Within r2SCAN+rVV10, the reaction Ge2H6(g) → GeH3* + GeH3* (dissociative adsorption) at the two atoms of one dimer (bare Si and bare Si) on Si0.75Ge0.25(001)-(2×1) with H background coverage around the reaction site, fully strained to Si (−1.0%) (surface supercell of 2.36 nm²) (remark: one random arrangement of the alloy) is found to have a shorter of the two new Ge-Si bond distances in the product of 2.37 Å and a larger of the two new germanium–silicon bond lengths in the product structure of 2.37 Å.